Computed values

We ran r2SCAN meta-GGA on K3La(AsO4)2 [P2_1, #4] and found that its largest linear electro-optic coefficient is 0.85 pm/V, its largest EO figure of merit n³r is 4.30 pm/V and its max. EO figure of merit n³r/εr (εr parallel to the field) is 0.34 pm/V.
When Ca4SbAsO [I4mm, #107] is calculated with r2SCAN meta-GGA, the largest linear electro-optic coefficient is 1.55 pm/V, the largest EO figure of merit n³r is 31.0 pm/V and the max. EO figure of merit n³r/εr (εr parallel to the field) is 2.03 pm/V.
We ran r2SCAN meta-GGA on Mg4B6O12S [I-43m, #217] and found that its largest linear electro-optic coefficient is 0.04 pm/V, its largest EO figure of merit n³r is 0.18 pm/V, its max. EO figure of merit n³r/εr (εr parallel to the field) is 0.02 pm/V and its RI is 1.686.
We ran r2SCAN meta-GGA on Cu2ZnSiSeS3 [Cm] and found that its largest linear electro-optic coefficient is 1.27 pm/V, its largest EO figure of merit n³r is 25.0 pm/V and its max. EO figure of merit n³r/εr (εr parallel to the field) is 2.63 pm/V.
When TeSe2 [C2] is calculated with r²SCAN and r²SCAN+rVV10, the largest linear electro-optic coefficient is 19.7 pm/V, the largest EO figure of merit n³r is 940 pm/V and the max. EO figure of merit n³r/εr (εr parallel to the field) is 48.1 pm/V.
We ran r2SCAN meta-GGA on stannite CuZn2InS4 and found that its largest linear electro-optic coefficient is 1.80 pm/V, its largest EO figure of merit n³r is 30.6 pm/V and its max. EO figure of merit n³r/εr (εr parallel to the field) is 3.13 pm/V.
When CaSnO2S [P4mm, #99] is calculated with r2SCAN meta-GGA, the largest linear electro-optic coefficient is 4.10 pm/V, the largest EO figure of merit n³r is 44.9 pm/V and the max. EO figure of merit n³r/εr (εr parallel to the field) is 4.45 pm/V.
When BaCaTi2O6 (barium calcium titanium oxide) [Amm2, #38] is calculated with r2SCAN meta-GGA, the largest linear electro-optic coefficient is 17.3 pm/V, the largest EO figure of merit n³r is 177 pm/V and the max. EO figure of merit n³r/εr (εr parallel to the field) is 6.30 pm/V.